Simulation summary

Q: What does PBE give for Sm2CoSn3 [P6/mmm]?
A: The atomic volume is 25 Å^3/atom.

Task: estimate the PBEsol result for CdZn2O3 [I-4m2] (+1.5% biaxial strain in the (001) plane) (remark: without LO-TO splitting).
Answer: top zone-centre optical mode 497 cm-1

Task: estimate the rVV10 result for ordered Sn₀.₂₅Ge₀.₇₅Se₀.₅Te₀.₅ [Pm, No. 6].
Answer: lowest ω_opt(Γ) (< 0 if imaginary) 16.45 cm-1

Q: What does mBJ give for LaYIn₂O₆ [P3m1, No. 156] (at p = 3 GPa)?
A: The CBM effective mass is 0.48 m_e.

Q: What does PBE+D3(BJ) give for LuOBiS₂ [P4/nmm, No. 129] (remark: doubtful)?
A: The average high-frequency dielectric constant is 14.30 and the directionally averaged long-wavelength refractive index is 3.781.

Task: estimate the PBE result for YSc₄N₅ [R3̄m, No. 166].
Answer: atomic volume 12 Å^3/atom

Q: What does PBEsol give for CdSnO3 [R32] (-3% biaxial strain in the (0001) plane)?
A: The CBM effective mass is 0.17 m_e.

Q: What does PET-OMat-S (machine-learned potential) give for ordered Hf₀.₂₅Zr₀.₇₅O₂ [P4̄m2, No. 115] (uniaxial [110] strain of +0.8%)?
A: The atomic volume is 12 Å^3/atom.

Q: What does r2SCAN give for AlBNAs [R3m, No. 160] (biaxially strained by -1.5% in the (0001) plane)?
A: The atomic volume is 12 Å^3/atom.

Task: estimate the AM05 result for AuNiSn2 [P-6m2] (-3.6% biaxial strain in the (0001) plane).
Answer: average DOS within approximately ±0.2 eV of the Fermi level 0.355 states/eV per atom, E_strain 25.27 meV/atom and average in-plane normal stress (+ tensile, − compressive) -5.622 GPa

Task: estimate the PBE+D3(BJ) result for KYInTaO6 [P4mm] (remark: doubtful).
Answer: harmonic average of the effective mass of holes over crystal directions 1.786 m_e

Q: What does PBEsol give for SrPbZr2O6 [I-42m] (+3% uniaxial strain along [100], other dimensions held)?
A: The CBM effective mass is 0.47 m_e.